r2SCAN+D3(BJ) predicts that a neutral missing nitrogen atom (site 1 of 2) in Sc5N4 (R-3m) (periodic cell with 36 atoms) has a DOS within ~0.4 eV of E_F of 0.367 states/eV per atom.
LDA predicts that Ni7Mo6(10-11) surface (R-3m) (film 4.0 angstroms in thickness) (remark: doubtful: it includes the strain energy of another functional's geometry) has a γ_surf of 3.36 J m-2.
PET-OMAD-S (machine-learned potential) predicts that Al4NPAs2 (Pmm2) has a cell volume per atom of 18.4 A^3/atom.
r2SCAN+SOC gives Ga substituting for As in CaNi2SiAs (I4mm) (1 in 5) a substitutional energy of 0.80 eV.